{"compound": "β-Si3N4(0001) (6.0 NH2/nm², 6.0 NH/nm²)", "system": "surface N atom (bonded to H and Si, and to Si of the adsorbate; donating an H bond to N; level with the adsorbate-free surface's top heavy atom) beside the adsorbed product of the step N-H* + SiI4 → N-SiI3* + HI, adsorption density 0.67 nm⁻²", "method": "PBEsol ΔSCF on r²SCAN+rVV10 geometries", "remark": "its lab check passed, but had no case like this; the product may have lower forms", "BE(N 1s) relative to E_vac of the surface prior to adsorption (single-line experimental calibration) [eV]": 401.70, "binding energy offset of the nitrogen 1s photoemission peak from the substrate's own peak [eV]": 1.15}
{"compound": "hydroxylated monoclinic HfO2(-111), with 2.3 terminal OH and 2.3 bridging OH per nm²", "system": "N atom (in C6H18N3Sn; bonded to 2 C and Sn) of the adsorbed product of the step O-H* + Sn(NMe2)4 → O-Sn(NMe2)3* + HNMe2, coverage 0.76 per nm²", "method": "HSE06 ΔSCF on r²SCAN+rVV10 geometries", "remark": "its lab check passed, but had no case like this; the product may have lower forms", "BE(N 1s) relative to E_vac of the surface prior to adsorption (single-line experimental calibration) [eV]": 403.01}